According to PBE0-D3(BJ) on r2SCAN+rVV10 geometries, the reaction P-O + CH3OH → P-OCH3 + H-O of one molecule with one P-O bond in B- and P-doped silica glass with B:P:Si = 3:2:14 (simulated as Si28B6P4O75) (single reaction site chosen for low E_product, 1.57 Å bond, first shell of attacked P: 4 O, of leaving O: 1 P and 1 Si, θ(P–O–Si) = 151°) (remark: the glass is a bond-switching model; the highest of 2 saddles; the H passes by way of another atom; a higher saddle may lie on the way) has a computed gap of the cell at Γ (at the transition state) of 6.66 eV.
At the PBE0-D3(BJ) on r2SCAN+rVV10 geometries level, the reaction Zn-O + CH3OH → Zn-OCH3 + H-O of one molecule with one Zn-O bond in Zn2SiO4 glass (single 3.34 Å bond chosen for low E_TS, 3 O around the attacked Zn, 1 Si and 2 Zn around the leaving O, whose other bonds make 65°, 113° and 139° with this one) (remark: a learned potential made the glass; the molecule splits at another bond first; the attacked bond doesn't fully break) shows a computed gap of the cell at Γ (in the product) of 4.91 eV.
At the PBE0-D3(BJ) on r2SCAN+rVV10 geometries level, the reaction Ge-Ge + NH3 → Ge-NH2 + H-Ge of one molecule with one Ge-Ge bond in GeSe glass (at one 2.5 Å bond picked for a low transition state, with the attacked Ge bonded to 4 Ge, and the leaving Ge to 3 Se and 1 Ge at angles of 92°, 93° and 148° to the bond) (remark: a learned potential made the glass; a higher saddle may lie on the way) shows a computed gap of the cell at Γ (at the transition state) of 2.00 eV.
At the r2SCAN+rVV10 level, the reaction In-O + HCl → In-Cl + H-O of one molecule with one In-O bond in InGaZnO4 glass (for cleavage of one typical In–O bond of length 2.2 Å, In center bound to 5 O, departing O bound to 2 Zn and 2 In, angles at O of 103°, 104° and 105° to the bond) (remark: a learned potential made the glass) shows a computed gap of the cell at Γ (before the molecule comes) of 1.32 eV.
At the PBE0-D3(BJ) on r2SCAN+rVV10 geometries level, the reaction Nb-O + H2 → Nb-H + H-O of one molecule with one Nb-O bond in Nb2O5 glass (attack on the Nb of an NbO6 unit at one 3.99 Å bond chosen for a low saddle point, leaving O shared by 2 Nb at 55° and 167° to that bond) (remark: a learned potential made the glass; reducing the cations instead may be far more favourable; the attacked bond doesn't fully break) shows a computed gap of the cell at Γ (at the transition state) of 4.76 eV and a computed gap of the cell at Γ (in the product) of 4.23 eV.
At the r2SCAN+rVV10 level, the reaction P=O + HCl → P(Cl)-OH of one molecule with one P=O bond in P-doped amorphous SiO2 (PSG) with eight Si atoms for every P atom (simulation cell Si32P4O74) (at a 1.45 Å bond chosen as representative, where the P under attack has four O neighbors at 1.45, 1.55, 1.55 and 1.59 Å and the O of the double bond is bonded to 1 P) (remark: the glass is a bond-switching model) shows a computed gap of the cell at Γ (before the molecule comes) of 5.77 eV, a computed gap of the cell at Γ (with the molecule beside it, before it reacts) of 5.70 eV, a computed gap of the cell at Γ (at the transition state) of 4.99 eV and a computed gap of the cell at Γ (in the product) of 5.57 eV.
According to PBE0-D3(BJ) on r2SCAN+rVV10 geometries, the reaction Si-N + H2 → Si-H + H-N of one molecule with one Si-N bond in amorphous Hf2Si2O5N2 (at one 1.68 Å bond picked for a low transition state, with the attacked Si bonded to 2 O and 2 N, and the leaving N to 2 Si and 1 Hf at angles of 121° and 128° to the bond) (remark: a learned potential made the glass) has a computed gap of the cell at Γ (before the molecule comes) of 5.32 eV and a computed gap of the cell at Γ (with the molecule beside it, before it reacts) of 5.39 eV.
At the PBE0-D3(BJ) on r2SCAN+rVV10 geometries level, the reaction La-O + HCl → La-Cl + H-O of one molecule with one La-O bond in La2Si2O7 glass (one scissile bond of 2.43 Å picked for a low-energy TS, attacked La centre bearing 9 O, departing O bearing 1 Si and 2 La at 103° and 110° to the scissile bond) (remark: a learned potential made the glass; the molecule falls apart with no barrier; the attacked bond doesn't fully break) shows a computed gap of the cell at Γ (in the product) of 6.86 eV.
According to PBE0-D3(BJ) on r2SCAN+rVV10 geometries, the reaction Si-N + H2 → Si-H + H-N of one molecule with one Si-N bond in amorphous hydrogenated silicon carbonitride (a-SiCN:H) containing 21 at.% hydrogen (Si46N32C26H28 model) (one reaction site chosen for its low-lying saddle point, scissile bond 1.94 Å, target Si with a first shell of 2 N and 2 C, leaving N shared by 3 Si at 103° and 144° to the scissile bond) (remark: the glass is a bond-switching model; this glass's gap and easiest reactions may be those of defects) has a computed gap of the cell at Γ (before the molecule comes) of 3.19 eV, a computed gap of the cell at Γ (with the molecule beside it, before it reacts) of 3.07 eV, a computed gap of the cell at Γ (at the transition state) of 3.16 eV and a computed gap of the cell at Γ (in the product) of 3.27 eV.
According to PBE0-D3(BJ) on r2SCAN+rVV10 geometries, the reaction Si-Si + NH3 → Si-NH2 + H-Si of one molecule with one Si-Si bond in amorphous SiOₓ with x = 1.75 (modelled as Si40O70) (at one 2.37 Å bond picked for a low transition state, with the attacked Si bonded to 2 O and 2 Si, and the leaving Si to 3 O and 1 Si at angles of 103°, 112° and 117° to the bond) (remark: the glass is a bond-switching model) has a computed gap of the cell at Γ (before the molecule comes) of 6.37 eV, a computed gap of the cell at Γ (with the molecule beside it, before it reacts) of 6.68 eV, a computed gap of the cell at Γ (at the transition state) of 5.95 eV and a computed gap of the cell at Γ (in the product) of 7.36 eV.
At the PBE0-D3(BJ) on r2SCAN+rVV10 geometries level, the reaction Si-O + HBr → Si-Br + H-O of one molecule with one Si-O bond in amorphous SiOCN network in which 11% of the atoms are hydrogen (simulation cell Si40O40N18C10H14) (one scissile bond of 1.63 Å selected for a low-lying transition state, with 4 O around the target Si and 2 Si around the leaving O, whose other bond is at 156° to it) (remark: the glass is a bond-switching model) shows a computed gap of the cell at Γ (before the molecule comes) of 6.46 eV, a computed gap of the cell at Γ (with the molecule beside it, before it reacts) of 6.47 eV, a computed gap of the cell at Γ (at the transition state) of 6.17 eV and a computed gap of the cell at Γ (in the product) of 6.41 eV.
At the PBE0-D3(BJ) on r2SCAN+rVV10 geometries level, the reaction Al-O + HBr → Al-Br + H-O of one molecule with one Al-O bond in Al2SiO5 glass (at a typical 1.91 Å bond making Al–O–Al angles of 95° and 164°, target Al bonded to 6 O, leaving O to 3 Al) (remark: a learned potential made the glass) shows a computed gap of the cell at Γ (before the molecule comes) of 6.51 eV.
At the PBE0-D3(BJ) on r2SCAN+rVV10 geometries level, the reaction In-O + NH3 → In-NH2 + H-O of one molecule with one In-O bond in amorphous In2O3 (at one 2.16 Å bond picked as typical, with the attacked In bonded to 6 O, and the leaving O to 4 In at angles of 100°, 110° and 127° to the bond) (remark: a learned potential made the glass) shows a computed gap of the cell at Γ (before the molecule comes) of 2.91 eV, a computed gap of the cell at Γ (with the molecule beside it, before it reacts) of 2.60 eV, a computed gap of the cell at Γ (at the transition state) of 2.77 eV and a computed gap of the cell at Γ (in the product) of 2.75 eV.
According to PBE0-D3(BJ) on r2SCAN+rVV10 geometries, the reaction Si-O + CH3OH → Si-OCH3 + H-O of one molecule with one Si-O bond in amorphous carbon-doped silicon oxide (SiCOH) with a methyl/Si molar ratio of one third (represented by Si30C10O55H30) (one site selected for low final-state energy, d(Si–O) = 1.63 Å, ∠Si–O–Si = 151°, attacked Si with 3 O and 1 C neighbors, leaving O with 2 Si) (remark: the glass is a bond-switching model) has a computed gap of the cell at Γ (before the molecule comes) of 8.00 eV, a computed gap of the cell at Γ (with the molecule beside it, before it reacts) of 7.14 eV, a computed gap of the cell at Γ (at the transition state) of 7.38 eV and a computed gap of the cell at Γ (in the product) of 7.81 eV.
According to PBE0-D3(BJ) on r2SCAN+rVV10 geometries, the reaction Al-O + H2O → Al-OH + H-O of one molecule with one Al-O bond in amorphous LaAlO3 (at one 1.76 Å bond picked for a low transition state and for a low product, with the attacked Al bonded to 4 O, and the leaving O to 2 Al and 1 La at angles of 95° and 121° to the bond) (remark: a learned potential made the glass) has a computed gap of the cell at Γ (before the molecule comes) of 6.00 eV and a computed gap of the cell at Γ (with the molecule beside it, before it reacts) of 6.05 eV.
At the PBE0-D3(BJ) on r2SCAN+rVV10 geometries level, the reaction Al-N + CH3OH → Al-OCH3 + H-N of one molecule with one Al-N bond in AlN glass (one site selected for a low-lying product, d(Al–N) = 1.83 Å, ∠Al–N–Al = 116° and 136° involving this bond, attacked Al with 4 N neighbors, leaving N with 3 Al) (remark: a learned potential made the glass) shows a computed gap of the cell at Γ (before the molecule comes) of 4.14 eV.
According to PBE0-D3(BJ) on r2SCAN+rVV10 geometries, the reaction Si-O + HCl → Si-Cl + H-O of one molecule with one Si-O bond in MgSiO3 glass (one scissile bond of 1.62 Å chosen for a low-energy product, 4 O around the attacked Si, 1 Si and 2 Mg around the leaving O at 93° and 145° to the scissile bond) (remark: a learned potential made the glass; the molecule splits at another bond first) has a computed gap of the cell at Γ (in the product) of 6.41 eV.
According to PBE0-D3(BJ) on r2SCAN+rVV10 geometries, the reaction Si-O + HBr → Si-Br + H-O of one molecule with one Si-O bond in amorphous SiO2 with one OH group per six Si atoms (Si36O75H6 model) (one site picked for a low-lying product, d(Si–O) = 1.61 Å, ∠Si–O–Si = 141°, attacked Si bound to 4 O, leaving O to 2 Si) (remark: the glass is a bond-switching model) has a computed gap of the cell at Γ (before the molecule comes) of 8.18 eV, a computed gap of the cell at Γ (with the molecule beside it, before it reacts) of 6.80 eV, a computed gap of the cell at Γ (at the transition state) of 6.08 eV and a computed gap of the cell at Γ (in the product) of 7.28 eV.
At the r2SCAN+rVV10 level, the reaction C=C + HCl → C(Cl)-CH of one molecule with one C=C bond in a-C:H (36 at.% H, C96H54) (at one 1.37 Å bond picked for a low product, with the attacked C bonded to 1 H and 2 C, and the double bond's other C to 3 C at angles of 108° and 127° to the bond) (remark: the glass is a bond-switching model) shows a computed gap of the cell at Γ (before the molecule comes) of 2.22 eV and a computed gap of the cell at Γ (in the product) of 2.16 eV.
According to r2SCAN+rVV10, the reaction Si-C + H2S → Si-SH + H-C of one molecule with one Si-C bond in hydrogenated amorphous silicon-carbon alloy (a-SiC:H) with 42 at.% H (model composition Si40C44H60) (at a representative 1.86 Å Si–C bond, with the attacked Si coordinated by 1 H and 3 C, and the leaving C by 4 Si at 95°, 104° and 109° to that bond) (remark: the glass is a bond-switching model) has a computed gap of the cell at Γ (before the molecule comes) of 3.07 eV, a computed gap of the cell at Γ (with the molecule beside it, before it reacts) of 3.06 eV, a computed gap of the cell at Γ (at the transition state) of 3.06 eV and a computed gap of the cell at Γ (in the product) of 3.07 eV.
At the PBE0-D3(BJ) on r2SCAN+rVV10 geometries level, the reaction As-Se + NH3 → As-NH2 + H-Se of one molecule with one As-Se bond in As2Se3 glass (at one As–Se–As bridge of 91° chosen for a low-energy transition state and product, scissile bond 2.43 Å, 3 Se around the attacked As, 2 As around the leaving Se) (remark: a learned potential made the glass) shows a computed gap of the cell at Γ (before the molecule comes) of 2.72 eV, a computed gap of the cell at Γ (with the molecule beside it, before it reacts) of 2.70 eV, a computed gap of the cell at Γ (at the transition state) of 2.68 eV and a computed gap of the cell at Γ (in the product) of 2.62 eV.
According to PBE0-D3(BJ) on r2SCAN+rVV10 geometries, the reaction Ge-O + HBr → Ge-Br + H-O of one molecule with one Ge-O bond in GeO2 glass (for one representative 1.75 Å Ge–O bond, attacked Ge coordinated by 4 O, leaving O by 2 Ge, Ge–O–Ge angle 135°) (remark: a learned potential made the glass) has a computed gap of the cell at Γ (before the molecule comes) of 5.89 eV and a computed gap of the cell at Γ (with the molecule beside it, before it reacts) of 4.87 eV.
According to PBE0-D3(BJ) on r2SCAN+rVV10 geometries, the reaction Ge-Se + NH3 → Ge-NH2 + H-Se of one molecule with one Ge-Se bond in amorphous GeSe2 (at one 2.38 Å bond picked as typical, with the attacked Ge bonded to 4 Se, and the leaving Se to 2 Ge at an angle of 80° to the bond) (remark: a learned potential made the glass) has a computed gap of the cell at Γ (before the molecule comes) of 2.39 eV, a computed gap of the cell at Γ (with the molecule beside it, before it reacts) of 2.41 eV and a computed gap of the cell at Γ (in the product) of 2.39 eV.
At the PBE0-D3(BJ) on r2SCAN+rVV10 geometries level, the reaction Si-C + CH3OH → Si-OCH3 + H-C of one molecule with one Si-C bond in Si42C10O64 model of amorphous silicon oxycarbide containing 9 at.% carbon and no hydrogen (at one bond of length 1.94 Å chosen for a low saddle-point energy, nearest neighbours 3 O and 1 C for the attacked Si and 4 Si for the leaving C (at 106°, 110° and 114° relative to the bond)) (remark: the glass is a bond-switching model) shows a computed gap of the cell at Γ (before the molecule comes) of 7.16 eV, a computed gap of the cell at Γ (with the molecule beside it, before it reacts) of 7.29 eV, a computed gap of the cell at Γ (at the transition state) of 5.83 eV and a computed gap of the cell at Γ (in the product) of 7.36 eV.